Simulation summary

Formula	Symmetry	System	Functional	Result
Ag2Sc	I4/mmm	(100) surface, 8.9 Å film	PBE	density of states within about 0.2 eV of the Fermi energy 0.744 states/eV per atom
BP (boron monophosphide)	-	(10-10)-oriented film, about 8 Å thick, with Al for the outermost B	RPBE	density of states within about 0.2 eV of the Fermi energy 0.269 states/eV per atom
Mo2VS4Se2	Cm	sheet, 1 layer	PBE	density of states within about 0.2 eV of the Fermi energy 0.488 states/eV per atom
AlAg3	I4/mmm	-	PBEsol	density of states within about 0.2 eV of the Fermi energy 0.295 states/eV per atom; Fermi velocity averaged over the Fermi surface 10.94 10⁵ m/s
PdNb2S6	C2/m	sheet, 2 layers	PBE+D3(BJ)	density of states within about 0.2 eV of the Fermi energy 0.160 states/eV per atom
TaTiC	Imma	(110) surface, 6.5 Å film	r2SCAN	density of states within about 0.2 eV of the Fermi energy 0.569 states/eV per atom
W2GeSi3	P4mm	-	r2SCAN	density of states within about 0.2 eV of the Fermi energy 0.092 states/eV per atom
Ni3In2Bi2	C2/m	(001) surface, 15.4 Å film	PBE	density of states within about 0.2 eV of the Fermi energy 0.505 states/eV per atom